[r²SCAN] ordered Ge2.5Si4.5C in Pmm2, neutral interstitial copper atom, 32-atom cell: DOS within ~0.4 eV of E_F = 0.112 states/eV per atom